Zn$_4$SCl$_6$ [#216] was studied in r²SCAN+rVV10, where its density equals 2.87 g/cm³ and its cohesive energy equals 2.93 eV/atom.

Within r2SCAN meta-GGA, Sr(BF$_4$)$_2$ [#87] is found to have a density of 2.48 g/cm³ and a cohesive energy of 5.40 eV/atom.

Within r²SCAN+rVV10, YScS$_3$ [#161] is found to have a density of 3.34 g/cm³ and a cohesive energy of 5.84 eV/atom. As measured, YScS3 (orthorhombic, Pna21) has a density of 3.63 g/cm³ (single crystal, X-ray density).

Within DFT (PBEsol), PbZrS$_3$ [#62] is found to have a density of 5.65 g/cm³.

CuNb$_3$O$_8$ [#14] was studied in r²SCAN+rVV10, where its density equals 5.70 g/cm³, its energy above competing phases equals 16 meV/atom and its cohesive energy equals 6.55 eV/atom.

PbIBr [#31] was studied in rev-vdW-DF2, where its density equals 6.16 g/cm³ and its energy above competing phases equals 41 meV/atom.

Within DFT (PBEsol), SrRhP [P-6m2] is found to have a density of 5.85 g/cm³ and a states at Fermi level of 0.86 per eV per atom.

Within r²SCAN+rVV10, Sc$_2$Cu [#139] is found to have a density of 4.35 g/cm³, an energy above competing phases of 63 meV/atom, a cohesive energy of 4.32 eV/atom and a states at Fermi level of 0.56 per eV per atom.

LuCoC2 [P4/nmm] was studied in r2SCAN meta-GGA, where its density equals 10.04 g/cm³, its energy above competing phases equals 57 meV/atom, its cohesive energy equals 6.38 eV/atom and its states at Fermi level equals 0.15 per eV per atom.

Within r²SCAN+rVV10, YAl$_2$Si$_2$ [#164] is found to have a density of 3.33 g/cm³, an energy above competing phases of -9 meV/atom, a cohesive energy of 4.72 eV/atom and a states at Fermi level of 0.31 per eV per atom.

SnS$_2$ [#227] was studied in r²SCAN+rVV10, where its density equals 4.36 g/cm³, its energy above competing phases equals -84 meV/atom and its cohesive energy equals 3.73 eV/atom. As measured, SnS2 (P-3m1) has a cohesive energy of 3.49 eV per atom (heats of formation). As measured, SnS2 (hexagonal, P-3m1) has a density of 4.5 g/cm³.

Within r²SCAN+rVV10, W2XeS4 [P-6m2] is found to have a density of 5.90 g/cm³, an energy above competing phases of 44 meV/atom and a cohesive energy of 4.92 eV/atom.